Simulation summary

Y3Mg2Ag3 [Immm] | r2SCAN meta-GGA | σ_abs/V for a small spherical nanoparticle in water at λ = 400–700 nm: 29 μm²/μm³ | σ_abs/V for a small spherical nanoparticle in water at λ = 700–1350 nm: 6.1 μm²/μm³
Sc2RhPdGa4 [Amm2] | r2SCAN meta-GGA | σ_abs/V for a small spherical nanoparticle in water at λ = 400–700 nm: 17 μm²/μm³ | σ_abs/V for a small spherical nanoparticle in water at λ = 700–1350 nm: 6.3 μm²/μm³
Sr2LaGa4 [Immm] | r2SCAN meta-GGA | σ_abs/V for a small spherical nanoparticle in water at λ = 400–700 nm: 19 μm²/μm³ | σ_abs/V for a small spherical nanoparticle in water at λ = 700–1350 nm: 6.1 μm²/μm³
LaNiPd2Ga4 [R-3m] | r2SCAN meta-GGA | σ_abs/V for a small spherical nanoparticle in water at λ = 400–700 nm: 20 μm²/μm³ | σ_abs/V for a small spherical nanoparticle in water at λ = 700–1350 nm: 6.8 μm²/μm³
SrTaO3 [Imma] | r2SCAN meta-GGA | σ_abs/V for a small spherical nanoparticle in water at λ = 400–700 nm: 30 μm²/μm³ | σ_abs/V for a small spherical nanoparticle in water at λ = 700–1350 nm: 39 μm²/μm³
V2AuN [R-3m] | r2SCAN meta-GGA | σ_abs/V for a small spherical nanoparticle in water at λ = 400–700 nm: 14 μm²/μm³ | σ_abs/V for a small spherical nanoparticle in water at λ = 700–1350 nm: 4.3 μm²/μm³
Sc2RuGaC [P4/mmm] | r2SCAN meta-GGA | σ_abs/V for a small spherical nanoparticle in water at λ = 400–700 nm: 14 μm²/μm³ | σ_abs/V for a small spherical nanoparticle in water at λ = 700–1350 nm: 6.2 μm²/μm³
CaPtP [I41md] | r2SCAN meta-GGA | σ_abs/V for a small spherical nanoparticle in water at λ = 400–700 nm: 24 μm²/μm³ | σ_abs/V for a small spherical nanoparticle in water at λ = 700–1350 nm: 9.4 μm²/μm³